Calculated properties

formula; symmetry; system; functional; remark; result
tungsten monohydride; P6₃/mmc; -; r2SCAN+SOC; The undoped crystal's own electrons and holes change the coefficient by 10 μV/K or more up to 10²¹ per cm³ at 300 K, up to 10²¹ at 600 K and up to 10²¹ at 900 K, and the second set's often at heavier doping and lower temperature too. Those values hang on the overlap, and on giving electrons and holes the same relaxation time. r2SCAN can close a real gap; "Seebeck coefficient Sa of the undoped material at room temperature -4 μV/K; Seebeck coefficient Sa of the undoped material at 600 K -5 μV/K; Seebeck coefficient Sa of the undoped material at 900 K -5 μV/K; intrinsic Scc(300 K) 3 μV/K; intrinsic Scc(600 K) 6 μV/K; intrinsic Scc(900 K) 7 μV/K"
Ba₅Sb₂OSe; P4/mmm; valence-band holes; r2SCAN+SOC; The undoped crystal's own electrons and holes change the coefficient by 10 μV/K or more up to 10¹⁸ per cm³ at 900 K, and the second set's often at heavier doping and lower temperature too. Those values hang on the gap, and on giving electrons and holes the same relaxation time. r2SCAN usually makes a gap too narrow. HSE06 gives these bands a gap of 0.94 eV; "Seebeck coefficient at room temperature and a carrier concentration of 1e+18 cm⁻³ 386 μV/K; Seebeck coefficient at room temperature and a carrier concentration of 1e+19 cm⁻³ 197 μV/K; Seebeck coefficient at room temperature and a carrier concentration of 1e+20 cm⁻³ 47 μV/K; Seebeck coefficient at room temperature and a carrier concentration of 1e+21 cm⁻³ 27 μV/K"